First-principles data

According to AMSET without the carriers' screening of phonons (r²SCAN's bands fitted to HSE06's, with spin-orbit coupling), chalcopyrite zinc silicon arsenide (I-42d) has a ratio of the best axis's peak power factor with electrons at 600 K by AMSET to the worst axis's at that doping of 1.2, a peak power factor with electrons at 600 K by AMSET along the best axis of 85.1 μW/(cm K²), a conductivity with 10¹⁹ electrons per cm³ at 600 K by AMSET of 190 S/cm and a mobility with 10¹⁹ electrons per cm³ at 600 K by AMSET of 119 cm²/(V s).

At the r2SCAN meta-GGA level, K<sub>2</sub>ThS<sub>3</sub> (C2/m) (temperature: 600, carriers: electrons, doping: 19) shows a ratio of the best axis's peak power factor with electrons at 600 K by AMSET to the worst axis's at that doping of 1.3, a peak figure of merit with electrons at 600 K for an assumed lattice of 0.16, an electrons' deformation potential of 2.9 eV and an electronic permittivity, as AMSET was given it of 4.1.

According to r2SCAN meta-GGA, chalcostibite copper antimony disulfide (temperature: 600, carriers: electrons, doping: 19) has a ratio of the best axis's peak power factor with electrons at 600 K by AMSET to the worst axis's at that doping of 8.3, a peak figure of merit with electrons at 600 K for an assumed lattice of 1.18, an electrons' deformation potential of 3.4 eV and an electronic permittivity, as AMSET was given it of 12.3.

According to r2SCAN meta-GGA, AlGeTe3 (P-31m) (temperature: 600, carriers: electrons, doping: 19) has a ratio of the best axis's peak power factor with electrons at 600 K by AMSET to the worst axis's at that doping of 2.7, a peak figure of merit with electrons at 600 K for an assumed lattice of 1.16, an electrons' deformation potential of 2.9 eV and an electronic permittivity, as AMSET was given it of 10.5.

At the r²SCAN+U level, SrCu<sub>2</sub>O<sub>2</sub> (I4<sub>1</sub>/amd) (temperature: 600, carriers: electrons, doping: 19) shows a ratio of the best axis's peak power factor with electrons at 600 K by AMSET to the worst axis's at that doping of 1.8, a peak figure of merit with electrons at 600 K for an assumed lattice of 0.19, an electrons' deformation potential of 3.0 eV, an electronic permittivity, as AMSET was given it of 5.1 and a static permittivity, as AMSET was given it of 12.6.

At the r2SCAN meta-GGA level, MgCdSi<sub>2</sub>P<sub>4</sub> (I-4) (temperature: 600, carriers: electrons, doping: 19) shows a ratio of the best axis's peak power factor with electrons at 600 K by AMSET to the worst axis's at that doping of 1.7, a peak figure of merit with electrons at 600 K for an assumed lattice of 0.48, an electrons' deformation potential of 2.6 eV, an electronic permittivity, as AMSET was given it of 8.6, a static permittivity, as AMSET was given it of 11.0 and a polar phonon's effective energy of 46 meV.

At the r2SCAN meta-GGA level, Ga4GeSb2Se (I-42m) (temperature: 600, carriers: electrons, doping: 19) shows a ratio of the best axis's peak power factor with electrons at 600 K by AMSET to the worst axis's at that doping of 1.1, an electrons' deformation potential of 5.3 eV, an electronic permittivity, as AMSET was given it of 14.8, a static permittivity, as AMSET was given it of 17.7 and a polar phonon's effective energy of 24 meV.

At the r2SCAN meta-GGA level, Ta<sub>2</sub>Pd<sub>3</sub>Se<sub>8</sub> (Pbam) (temperature: 600, carriers: electrons, doping: 19) shows a ratio of the best axis's peak power factor with electrons at 600 K by AMSET to the worst axis's at that doping of 8.5, a peak figure of merit with electrons at 600 K for an assumed lattice of 1.26, an electrons' deformation potential of 0.8 eV and an electronic permittivity, as AMSET was given it of 13.0.